Calculated properties

Q: What does VASP (PBEsol with hybrid band edges) give for the 4H polytype of SiC containing 10^19.45 B dopant atoms/cm³ after growth at 2200 °C in a 10^−1 bar hydrogen ambient with anion share 1 (remark: hydrogen from H2 or its compound with the anion, whichever gives it the lower chemical potential)?
A: The log₁₀ of the free-hole density nh in cm⁻³ is 16.85, the log10(compensating charge concentration [cm^-3]) is 16.99 and the supersaturation Δμ is -0.182 eV.